| formula | case | theory | remark | result |
|---|---|---|---|---|
| a 5-layer stack of MoS2 in AbA BcB AbA CaC AbA stacking | sites lettered from the bottom, anions in capitals | r2SCAN+rVV10 | - | vertical distance between the adjacent surface atomic planes of layers 1 and 2, counted from the bottom 3.101 Å; vertical distance between the adjacent surface atomic planes of layers 2 and 3, counted from the bottom 3.093 Å; vertical distance between the adjacent surface atomic planes of layers 3 and 4, counted from the bottom 3.093 Å; vertical distance between the adjacent surface atomic planes of layers 4 and 5, counted from the bottom 3.103 Å |
| 3-layer stack of WSi2N4 in AbBcBbA BcCaCcB AbBcBbA stacking | sites lettered from the bottom, anions in capitals | rev-vdW-DF2 | not checked against measurements | vertical distance between the adjacent surface atomic planes of layers 1 and 2, counted from the bottom 2.997 Å; vertical distance between the adjacent surface atomic planes of layers 2 and 3, counted from the bottom 2.997 Å |
| stack of MoSe2, MoSe2 and WSe2 (bottom to top) in AbA BcB AbA stacking | sites lettered from the bottom, anions in capitals, strained to a common lattice | rev-vdW-DF2 | not checked against measurements | vertical distance between the adjacent surface atomic planes of layers 1 and 2, counted from the bottom 3.154 Å; vertical distance between the adjacent surface atomic planes of layers 2 and 3, counted from the bottom 3.166 Å |
| 5-layer stack of WSe2 in AbA BcB CaC AbA BaB stacking | sites lettered from the bottom, anions in capitals | optB86b-vdW | not checked against measurements | vertical distance between the adjacent surface atomic planes of layers 1 and 2, counted from the bottom 3.197 Å; vertical distance between the adjacent surface atomic planes of layers 2 and 3, counted from the bottom 3.197 Å; vertical distance between the adjacent surface atomic planes of layers 3 and 4, counted from the bottom 3.198 Å; vertical distance between the adjacent surface atomic planes of layers 4 and 5, counted from the bottom 3.187 Å |
| a 3-layer stack of GaS in AbbA CaaC AccA stacking | sites lettered from the bottom, anions in capitals | r2SCAN+rVV10 | - | vertical distance between the adjacent surface atomic planes of layers 1 and 2, counted from the bottom 3.184 Å; vertical distance between the adjacent surface atomic planes of layers 2 and 3, counted from the bottom 3.208 Å |
| a 5-layer stack of WS2 in AbA BcB CaC AcA CaC stacking | sites lettered from the bottom, anions in capitals | rev-vdW-DF2 | not checked against measurements | vertical distance between the adjacent surface atomic planes of layers 1 and 2, counted from the bottom 3.051 Å; vertical distance between the adjacent surface atomic planes of layers 2 and 3, counted from the bottom 3.050 Å; vertical distance between the adjacent surface atomic planes of layers 3 and 4, counted from the bottom 3.055 Å; vertical distance between the adjacent surface atomic planes of layers 4 and 5, counted from the bottom 3.056 Å |
| stack of MoS2, WS2 and WS2 (bottom to top) in AbA BcB CbC stacking | sites lettered from the bottom, anions in capitals, strained to a common lattice | rev-vdW-DF2 | not checked against measurements | vertical distance between the adjacent surface atomic planes of layers 1 and 2, counted from the bottom 3.036 Å; vertical distance between the adjacent surface atomic planes of layers 2 and 3, counted from the bottom 3.058 Å |
| 4-layer stack of InSe in AbbA CaaC AccA CaaC stacking | sites lettered from the bottom, anions in capitals | rev-vdW-DF2 | not checked against measurements | vertical distance between the adjacent surface atomic planes of layers 1 and 2, counted from the bottom 3.008 Å; vertical distance between the adjacent surface atomic planes of layers 2 and 3, counted from the bottom 3.074 Å; vertical distance between the adjacent surface atomic planes of layers 3 and 4, counted from the bottom 3.079 Å |
| a stack of α-In2Se3 (fourfold side down), α-In2Se3 (fourfold side up) and α-In2Se3 (fourfold side down) (bottom to top) in AbBcA CbAaC BcCaB stacking | sites lettered from the bottom, anions in capitals | optB86b-vdW | not checked against measurements | vertical distance between the adjacent surface atomic planes of layers 1 and 2, counted from the bottom 2.927 Å; vertical distance between the adjacent surface atomic planes of layers 2 and 3, counted from the bottom 3.027 Å |
| 5L MoSe₂ (AbA/BcB/AbA/BcB/AbA) | sites lettered from the bottom, anions in capitals | r2SCAN+rVV10 | - | vertical distance between the adjacent surface atomic planes of layers 1 and 2, counted from the bottom 3.252 Å; vertical distance between the adjacent surface atomic planes of layers 2 and 3, counted from the bottom 3.246 Å; vertical distance between the adjacent surface atomic planes of layers 3 and 4, counted from the bottom 3.246 Å; vertical distance between the adjacent surface atomic planes of layers 4 and 5, counted from the bottom 3.252 Å |
| a 5-layer stack of BN in Ab Ca Ab Bc Cb stacking | sites lettered from the bottom, anions in capitals | r2SCAN+rVV10 | - | vertical distance between the adjacent surface atomic planes of layers 1 and 2, counted from the bottom 3.275 Å; vertical distance between the adjacent surface atomic planes of layers 2 and 3, counted from the bottom 3.262 Å; vertical distance between the adjacent surface atomic planes of layers 3 and 4, counted from the bottom 3.265 Å; vertical distance between the adjacent surface atomic planes of layers 4 and 5, counted from the bottom 3.289 Å |
| stack of α-In2Se3-type Ga2Se3 (fourfold side down), α-In2Se3-type Ga2Se3 (fourfold side up) and α-In2Se3-type Ga2Se3 (fourfold side down) (bottom to top) in AbBcA BcAaB AbBcA stacking | sites lettered from the bottom, anions in capitals | optB86b-vdW | not checked against measurements | vertical distance between the adjacent surface atomic planes of layers 1 and 2, counted from the bottom 3.035 Å; vertical distance between the adjacent surface atomic planes of layers 2 and 3, counted from the bottom 3.248 Å |
| 7-layer stack of H-MoTe2 in AbA BcB CaC AbA BcB CaC AbA stacking | sites lettered from the bottom, anions in capitals | optB86b-vdW | not checked against measurements | vertical distance between the adjacent surface atomic planes of layers 1 and 2, counted from the bottom 3.446 Å; vertical distance between the adjacent surface atomic planes of layers 2 and 3, counted from the bottom 3.450 Å; vertical distance between the adjacent surface atomic planes of layers 3 and 4, counted from the bottom 3.450 Å; vertical distance between the adjacent surface atomic planes of layers 4 and 5, counted from the bottom 3.450 Å; vertical distance between the adjacent surface atomic planes of layers 5 and 6, counted from the bottom 3.450 Å; vertical distance between the adjacent surface atomic planes of layers 6 and 7, counted from the bottom 3.447 Å |
| 3-layer stack of GaSe in AbbA BaaB AbbA stacking | sites lettered from the bottom, anions in capitals | LDA | not checked against measurements | vertical distance between the adjacent surface atomic planes of layers 1 and 2, counted from the bottom 3.140 Å; vertical distance between the adjacent surface atomic planes of layers 2 and 3, counted from the bottom 3.140 Å |
| a stack of α-In2Se3-type In2S3 (fourfold side up), α-In2Se3-type In2S3 (fourfold side down) and α-In2Se3-type In2S3 (fourfold side up) (bottom to top) in AcBbA BcCaB CbAaC stacking | sites lettered from the bottom, anions in capitals | r2SCAN+rVV10 | not checked against measurements | vertical distance between the adjacent surface atomic planes of layers 1 and 2, counted from the bottom 3.018 Å; vertical distance between the adjacent surface atomic planes of layers 2 and 3, counted from the bottom 2.983 Å |